Simulation summary

| Formula | Symmetry | System | Functional | Remark | Result |
|---|---|---|---|---|---|
| Sr3B2S6 | C2/c | interstitial H, in the growth that favours it most | r2SCAN with HSE06 band edges | - | E_form at the VBM (q = +1) 0.03 eV; E_form at the VBM (q = -1) 2.89 eV |
| (112̄0)-oriented phase II cesium nitrate surface | - | outermost layer O, subsurface a half layer of O, Cs₂N₂O₂ (out of Cs₃N₃O₂), 2 O (out of 3 O) and O and, on the other side, outermost layer O (out of 3 O), subsurface O, CsN (out of Cs₃N₃O₂), a half layer of O and 2 O | r2SCAN | - | average surface energy of the two slab faces 0.17 J/m^2; energy of filled surface states above the top of the valence band 0.36 eV; isotropic part of the mean tensile surface stress 0.2 N/m |
| Be2SnGeP4 | I-4 | (001) surface, ending in half a plane of BeSn over 2 P, from the bulk band edges | HSE06 | - | EA 3.16 eV |
| (001)-oriented monoclinic Y₅Ir₂O₁₂ surface | #12 | outermost layer Y, subsurface 2 O | r2SCAN | - | WF 1.82 eV |
| (102)-oriented ZrCuSiAs-type LaZnAsO surface | - | outermost layer ZnO, subsurface As, from the bulk band edges | HSE06 | - | valence band maximum below the vacuum level 4.10 eV |
| monoclinic Cd₂ZnTe₃ | #9 | Li-for-Zn substitution (LiZn), at the chemical potential limit most favorable to the defect | r2SCAN+rVV10 with HSE06 band edges | - | formation energy for EF in the middle of the band gap 0.10 eV |
| BiSnBS4 | P21 | (10-1) surface, ending in SnS over 2 S, from the bulk band edges | HSE06 | - | valence band maximum below the vacuum level 5.49 eV |
| orthorhombic Th₂S₅ | #60 | N-for-S substitution (NS), defect on 8d at 0.1, 0.4, 0.15, under the growth conditions where it forms most easily | r2SCAN with HSE06 band edges | further charges may be stable | E_form at the VBM (q = +3) 2.85 eV; E_form at the VBM (q = +2) 3.03 eV; E_form at the VBM (q = +1) 3.05 eV; E_form at the VBM (q = 0) 3.33 eV; E_form at the VBM (q = -1) 4.00 eV |
| (101̄0)-oriented hexagonal UPdSb surface | #194 | outermost layer a half layer of U, subsurface PdSb | r2SCAN | - | surface energy per unit area 1.30 J/m^2 |
| GaAl2N3 | Cm | (101) surface, ending in Al3N3 over Ga2AlN3 and, on the other side, ending in Ga2AlN3 over Al3N3 | r2SCAN | - | average surface energy of the two slab faces 2.22 J/m^2; energy of filled surface states above the top of the valence band 0.36 eV; offset of the empty surface band minimum below the bulk CBM 0.72 eV; isotropic part of the mean tensile surface stress -1.7 N/m |
| PtSe2 | R-3m | (0001) surface, ending in Se over Pt, Se and Se | r2SCAN+rVV10 | - | cleavage energy 24.3 meV/Å^2; azimuthally averaged tensile surface stress 0.6 N/m |
| hexagonal actinium trichloride | #176 | Cl-site vacancy (VCl) | r2SCAN+rVV10 with HSE06 band edges | - | emission FWHM at 300 K for hole capture in charge state 0 0.57 eV |